Simulation summary

Measurements on Ag8SnSe6 (Pmn21) find a formation enthalpy of -320.4 kJ/mol (298 K, EMF). r2SCAN+D3 predicts that Ag8SnSe6 in Pmn21 (remark: it relaxed far from the starting structure) has a ΔE_f of -0.19 eV per atom.